Computed values

| Compound | Case | Functional | Remark | Result |
|---|---|---|---|---|
| amorphous InGaZnO4 (cooled at 270 K/ps) | In atom (bonded to 5 O; 3.90 Å from the defect) at interstitial H (charge +1; as a hydroxyl; nearest metals Zn at 2.5 Å, In at 2.8 Å, In at 2.8 Å, Ga at 3.0 Å and In at 3.1 Å) | HSE06 on r²SCAN geometries | such values missed their lab check, which had only other elements; a learned potential made the glass | C_Q (e²qQ/h) of ¹¹⁵In -231 MHz |
| non-crystalline In–Ga–Zn oxide with [In]:[Ga]:[Zn] = 3:1:1 | In atom (with a share of the trapped electrons; neighbours O at 2.11, 2.24, 2.27 and 2.31 Å; nearest metal In at 2.85 Å; 1.9 Å from the defect) at an O vacancy (charge 0; the missing O was bonded to 4 In; nearest metals In at 1.9 Å, In at 2.0 Å, In at 2.6 Å, In at 2.6 Å and In at 3.6 Å) | HSE06 on r²SCAN geometries | such values missed their lab check, which had only other elements; a learned potential made the glass | C_Q (e²qQ/h) of ¹¹⁵In 230 MHz; asymmetry parameter η of the electric field gradient tensor 0.70 |
| non-crystalline In–Ga–Zn oxide with [In]:[Ga]:[Zn] = 3:1:2 | In atom (with a share of the trapped electrons; neighbours O at 2.00, 2.25 and 2.39 Å; nearest metal In at 2.85 Å; 1.54 Å from the defect) at an O vacancy (charge 0; the missing O was bonded to 2 In, 1 Ga and 1 Zn; nearest metals In at 1.5 Å, In at 1.7 Å, Ga at 2.3 Å, Zn at 2.9 Å and Ga at 3.4 Å) | r2SCAN meta-GGA | such values missed their lab check, which had only other elements; a learned potential made the glass; includes a lasting rearrangement of the glass | C_Q (e²qQ/h) of ¹¹⁵In -562 MHz; asymmetry parameter η of the electric field gradient tensor 0.52 |